At the r²SCAN level, MgCuAl4 [Cmcm] shows a (ρλ)_max (worst transport axis) of 18.0 ×10⁻¹⁶ Ω m².
At the r²SCAN level, Li5CuS3 [C2/c] shows an average electron effective mass of 0.40 m_e.
According to r²SCAN, AuRhF5 [C2/c] has a NN Rh–F separation of 1.96 Å and a NN Au–F separation of 2.12 Å.
At the r²SCAN level, Sc12Fe6Sb [Im-3] shows a g(E_F) of 0.93 per eV per atom.
At the r2SCAN+rVV10 level, C30H28CuN8O6S2 [P-1] shows a magnetization M of 0.01 μB per atom.
According to r²SCAN, Y2ScPtGa3Ge2 [Amm2] has a C11 of 187 GPa, a C12 of 75.1 GPa, a C13 of 56.3 GPa, a C22 of 132 GPa, a C23 of 79.8 GPa and a C33 of 114 GPa.
According to r²SCAN, CuFeAlS4 [P4_122] has a C11 of 166 GPa, a C12 of 52.8 GPa, a C13 of 71.1 GPa, a C33 of 142 GPa, a C44 of 54.5 GPa and a C66 of 39.6 GPa.
At the r2SCAN+U level, NaUF6 [Fm-3m] shows an average partial charge on sodium by Bader partitioning of 0.92 e, an average partial charge on uranium by Bader partitioning of 3.18 e and an average partial charge on fluorine by Bader partitioning of -0.68 e.
According to r²SCAN, PdGe2 [Pnnm] has a g(E_F) of 0.34 per eV per atom.
According to r²SCAN, Nb5Ru6In [P2/m] has an average partial charge on niobium by Bader partitioning of 1.19 e, an average partial charge on ruthenium by Bader partitioning of -1.05 e and an average partial charge on indium by Bader partitioning of 0.34 e.
At the r²SCAN level, Ta3Ni2Si [Fd-3m] shows an average partial charge on tantalum by Bader partitioning of 0.66 e, an average partial charge on nickel by Bader partitioning of -0.79 e and an average partial charge on silicon by Bader partitioning of -0.39 e.
According to r²SCAN, the 119Sn Mössbauer spectrum of LaZnSn [P-6m2] has a site-averaged isomer shift δ_IS (CaSnO3 or SnO2 reference) of 1.73 mm/s.
At the r²SCAN level, Sc2Mg3In [Fmmm] shows an average partial charge on scandium by Bader partitioning of 0.98 e and an average partial charge on indium by Bader partitioning of -2.61 e.
According to r2SCAN shifted to the HSE06 gap, LiHoW2O8 [P2/c] has a long-wavelength limit of the optical refractive index n_∞ of 2.08, an optical dielectric constant of 4.33, an optical constant n at 589 nm of 2.13, a static electronic birefringence of 0.098, a birefringence at 589 nm of 0.106 and an Abbe number (ν_d) of 31.
At the r²SCAN level, MnNi2Cu [P4/mmm] shows a magnetization M of 1.22 μB per atom.
At the r2SCAN shifted to the HSE06 gap level, Ra3IrO6 [C2/m] shows a long-wavelength limit of the optical refractive index n_∞ of 2.28, an optical dielectric constant of 5.21, an optical constant n at 589 nm of 2.60, a static electronic birefringence of 0.068, a birefringence at 589 nm of 0.192 and an absorption threshold for vertical transitions at α = 1 μm⁻¹ of 2.29 eV.
At the r²SCAN level, NaCmNb4O12 [I4/mmm] shows an energy separation to the next valence band of the same spin of 0.00 eV.
At the r²SCAN level, Zr3Pt3Zn2Al [Amm2] shows a compression modulus of 162 GPa.
At the r2SCAN shifted to the HSE06 gap level, LiGa(SeO4)2 [C2/m] shows a refractive index at 589 nm in a direction 19° from the a axis of 1.78, a RI at 589 nm (along b) of 1.79 and a principal refractive index at 589 nm (axis inclined 21° to c) of 1.82.
According to r²SCAN, Fe6NiPt [Cmmm] has an average Bader volume of Fe of 11.2 Å3, an average Bader volume of Ni of 12.4 Å3 and an average Bader volume of Pt of 18.8 Å3.
At the r2SCAN+rVV10 level, C16H15N3O2S [P-1] shows a hull distance of 256 meV per atom, a cohesive energy (E_coh) of 4.98 eV per atom and a ρ_calc of 1.51 g/cc.
According to r2SCAN+rVV10, La4PtTeSe2 [P2/m] has an average interband dielectric loss factor ε″ over the 800–2500 nm band of 17.
According to r²SCAN, La5Ni2Sn [I4/mcm] has a g(E_F) of 0.87 per eV per atom.
According to HSE06, C10H9NO4 [P-1] has a calculated E_g (direct) of 3.23 eV and a calculated E_gap with SO coupling of 3.15 eV.